## dissociation of adsorbed Al(acac)(CH3)2 into adsorbed Al(acac)(CH3) and CH3 on Pt(111), acac: acetylacetonate
r2SCAN+rVV10//rev-vdW-DF2 results
remark: this method puts whole depositions too far uphill; a bond is so stretched that an adsorbate may be little more than its pieces
reaction energy (each species adsorbed separately): -1.14 eV

## SiHI2* dissociation to SiHI* + I* over Si-terminated HfSi(210) (lattice constants b < c < a)
RPBE//rev-vdW-DF2 results
remark: not checked against measurements; an adsorbate has partly split
reaction energy (each species adsorbed separately): -0.27 eV

## SiO2 (amorphous, OH coverage 4.1 nm⁻²), reaction (O)2Al(OiPr)* + H2O → (O)2Al(OH)* + iPrOH (co-reactant's ligand exchange; following O-H* + AlMe2(OiPr) → O-AlMe(OiPr)* + CH4 and then O-H* + O-AlMe(OiPr)* → (O)2Al(OiPr)* + CH4; the grafted Al is bonded to two O, one OH and one Si of the surface), calculated in a cell of 1.45 square nanometers
rev-vdW-DF2//r2SCAN+rVV10 results
remark: not checked against measurements; one patch of a glass that a learned potential made
reaction energy (from the separated reactants to the separated products): 0.26 eV
reaction energy (from the separated reactants to the separated products, at the best site found): 0.07 eV
reaction energy (from the separated reactants to the adsorbed products, before desorption): -1.45 eV
desorption energy of the gaseous product: 1.71 eV

## otherwise clean GaP(110), reaction In(CH3)2* → InCH3* + CH3* (decomposition of an adsorbed fragment; the group's CH3 moves to a surface Ga atom that is three or more bonds from its site, and its In atom bonds to a surface Ga atom that is three or more bonds from its site) at two bonded surface atoms (Ga-CH3 and P-In(CH3)2), 1.25 nm² cell
rev-vdW-DF2//r2SCAN+rVV10 results
remark: not checked against measurements
reaction energy: 0.21 eV
reaction energy (to the product, at the best site found): -0.74 eV